* Sc4AuZnGa2 (space group R-3m), neutral Sc-site vacancy (V(Sc)) (next to 3 Au, 4 Ga and 1 Zn), 32 atoms per supercell, pure elements as reference: PET-OMAD-S (machine-learned potential) defect formation energy 2.04 eV
* MgCd5S4Te2 (space group P3m1), neutral Te-site vacancy (V(Te)) (next to 1 Cd and 3 Mg), 36 atoms per supercell, pure elements as reference: optB88-vdW (remark: doubtful: it includes the strain energy of another functional's geometry) defect formation energy 2.34 eV
* Ti5Pt5Ge2Si3 (space group Imm2), neutral Ge on the Si site (Ge(Si)) (site 2 of 2), 30 atoms per supercell, pure elements as reference: PBEsol defect formation energy 0.26 eV
* Sc6NiGa2 (space group P-62m), neutral Ga-site vacancy (V(Ga)), 27 atoms per supercell, pure elements as reference: PBEsol defect formation energy 2.57 eV
* Ga3Al2N2P3 (space group I-4m2), neutral Ga on the Al site (Ga(Al)), 50 atoms per supercell, pure elements as reference: PBEsol defect formation energy 0.93 eV
* Ru2Rh3CoAl6 (space group I4/mmm), neutral Co on the Rh site (Co(Rh)) (site 1 of 2), 24 atoms per supercell, pure elements as reference: r2SCAN-L (remark: doubtful: it includes the strain energy of another functional's geometry) defect formation energy 1.06 eV
* Ti2Mo2S5Se3 (space group P3m1), neutral Mo-site vacancy (V(Mo)) (next to 3 S and 3 Se), 36 atoms per supercell, pure elements as reference: rev-vdW-DF2 defect formation energy 5.57 eV
* CaMg14Hf (space group P-6m2), neutral Mg vacancy (next to 12 Mg), 32-atom cell, from the pure elements: PET-MAD-S 1.6 (machine-learned potential) defect formation energy 0.91 eV
* Co2Ni3Cu2 (space group I4mm), neutral Ni-on-Cu antisite (next to 8 Cu and 4 Ni), 35-atom cell, from the pure elements: PET-OMat-S (machine-learned potential) defect formation energy 0.02 eV
* Gd2NCl3 (space group Pbcn), neutral Cl vacancy (8-fold site), 24-atom cell, from the pure elements: PBEsol defect formation energy 4.16 eV
* Cd3Hg3S2Te4 (space group Pm), neutral Te-site vacancy (V(Te)) (site 2 of 4), 24 atoms per supercell, pure elements as reference: r2SCAN+rVV10 defect formation energy 1.64 eV
* In7GaAs6Sb2 (space group Pm), neutral interstitial O atom (O(i)), 32 atoms per supercell, pure elements as reference: HSE06 (remark: doubtful: it includes the strain energy of another functional's geometry) defect formation energy -1.07 eV
* Zr2Co2Au (space group P4/mbm), neutral Co on the Zr site (Co(Zr)), 30 atoms per supercell, pure elements as reference: PBEsol defect formation energy 2.37 eV
* InGa5Al2N8 (space group C222), neutral Ga-site vacancy (V(Ga)) (site 2 of 3), 32 atoms per supercell, pure elements as reference: r2SCAN defect formation energy 7.25 eV
* Sr3HfNb2O9 (space group P4/mmm), neutral Nb vacancy, 30-atom cell, from the pure elements: rMS-RPBEl (remark: doubtful: it includes the strain energy of another functional's geometry) defect formation energy 5.03 eV
* ScAuGa (space group P63/mmc), neutral Ga on the Sc site (Ga(Sc)), 36 atoms per supercell, pure elements as reference: r2SCAN (remark: doubtful) defect formation energy 2.45 eV